crystal, symmetry, theory, photon energy at which the direct absorption coefficient reaches 1 μm⁻¹ [eV], computed absorption onset energy minus bandgap [eV], photon energy at which the direct absorption coefficient reaches 10 μm⁻¹ [eV], α_direct at λ = 589 nm [per μm], maximum theoretical PV efficiency for a 0.5-micrometer-thick absorber (direct absorption only) [%]
rhombohedral Zn2InSbO6, R3, r2SCAN shifted to the HSE06 gap, 3.71, 0.62, 4.40, 0.00, 0.9
monoclinic La2CdPtO6, P21/c, r2SCAN shifted to the HSE06 gap, 3.72, 0.45, 4.07, 0.00, 0.8
triclinic ordered Hf0.875Zr0.125O2, P-1, r2SCAN shifted to the HSE06 gap, 5.67, 0.09, 6.45, 0.00, 0.0
EuPO4, P21/c, r2SCAN shifted to the HSE06 gap, 2.92, 0.03, 3.00, 0.00, 5.6